Simulation summary

| Formula | Space group | Case | Method | Remark | Lowest optical phonon frequency at Γ (imaginary shown as negative) [cm^-1] |
|---|---|---|---|---|---|
| rhombohedral Al₂CoAg | #160 | - | EAM (force field) | - | 79.82 |
| tetragonal InBPAs | #115 | - | PET-MAD-S 1.6 (machine-learned potential) | - | 51.54 |
| BaGeF6 | R-3m | +0.8% biaxial strain in the (0001) plane | MACE-MPA-0 (machine-learned potential) | - | 36.42 |
| cubic BZO | #221 | at a pressure of 3 GPa | rigid-ion Morse (force field) | - | 138.6 |
| spinel MgIn2O4 | Fd-3m | - | DFT-PBE | - | 82.20 |
| half-Heusler ScPdSb | F-43m | +1.5% biaxial strain in the (110) plane | SevenNet-l3i5+D3(BJ) (machine-learned potential) | - | 164.8 |
| monoclinic Al₂YIn₃N₆ | #8 | - | PET-OMAD-S (machine-learned potential) | - | 83.42 |
| MnP-type NiSi | Pnma | +1% biaxial strain in the (001) plane | GFN1-xTB (tight binding) | doubtful: it relaxed to a cell whose proportions differ from the given one's by over 8% | 66.16 |
| orthorhombic GaIn₂PAs₂ | #44 | - | DFT-r2SCAN | - | 53.00 |
| Co3Ni4Cu | P3m1 | - | EAM (force field) | - | 49.11 |
| CsRbMgSe2 | P-4m2 | - | DFT (LDA) | - | 51.58 |
| Pt3NiAl4 | R3 | +1% biaxial strain in the (0001) plane, other dimensions held | PET-OMAD-S (machine-learned potential) | - | 88.23 |